With r2SCAN+rVV10, we obtain for the (120) surface of rubidium thallium selenide (Rb5TlSe4) in Pmmn a surface energy of 0.31 J/m².
Calculations on barium ruthenium oxide (Ba2Ru2O7) in Fd-3m with r2SCAN yield an energy of formation of -1.74 eV per atom.
Calculations on thortveitite-type indium disilicate with HSE06 yield a calculated band gap of 4.72 eV.
With r2SCAN+rVV10, we obtain for indium telluride (In2Te) in P-3m1 a shear modulus of 18 GPa and a Young's modulus of 45 GPa.
With r2SCAN, we obtain for the Ba-Rh-Cu compound BaRh2Cu in R3m a density of 7.49 g/cm³, an energy above competing phases of -21 meV/atom, a cohesive energy of 4.35 eV/atom and a states at Fermi level of 0.83 per eV per atom.
With HSEsol, we obtain for Cu2CdSnTeSe3 in Cm a calculated least direct gap of 0.62 eV, a calculated band gap with spin-orbit coupling of 0.52 eV, a density of 5.95 g/cm³ and an energy above competing phases of 10 meV/atom.
With r2SCAN, we obtain for titanium oxide (Ti4O5) in I4/m a density of 5.00 g/cm³, an energy above competing phases of 56 meV/atom, a cohesive energy of 6.61 eV/atom and a states at Fermi level of 0.39 per eV per atom.
Calculations on the V-Fe-Ni compound V6FeNi in Pm-3 with r2SCAN yield a volume of 12.4 Å³ per atom.
Calculations on the (210) surface of half-Heusler ScNiSb (spin-restricted) with r2SCAN yield a surface energy of 1.62 J/m².
With r2SCAN+rVV10, we obtain for LiSi2N3 in Cmc2_1 an energy of formation of -1.37 eV per atom.
Calculations on the (110) surface of thorium ruthenium silicide (ThRuSi3) in I4mm with r2SCAN yield a work function of 4.12 eV.
With r2SCAN, we obtain for magnesium titanium boride (MgTi2B6) in P6/mmm a volume of 8.9 Å³ per atom.
Calculations on the (01-15) surface of Ti8C3N2 in R-3m with r2SCAN yield a surface energy of 2.48 J/m².
Calculations on tin selenide (Sn3Se4) in R-3m with the RPA on formation and cohesion (on r2SCAN's orbitals) (remark: from white Sn) yield a formation energy by the RPA of -0.41 eV per atom.
Calculations on the (021) surface of zirconium sulfide (Zr3S) in Cmcm with r2SCAN yield a work function of 3.68 eV.
Calculations on zirconium nickel phosphide (ZrNiP2) in P4/nmm with r2SCAN yield a net moment of 0.00 μB per atom.